Computed values

- NaErP$_2$S$_6$ in No. 2: r²SCAN shifted to the HSE06 gap refractive index at 589 nm in a direction 49° from the b axis 2.28, real part of the refractive index at 589 nm with the electric field 40° off the a axis 2.38, 589 nm refractive index for polarization 37° off the c-axis 2.52
- Sr$_3$MgRu$_2$O$_9$ in No. 164: r2SCAN meta-GGA largest sphere-integrated spin magnetic moment 1.39 Bohr magnetons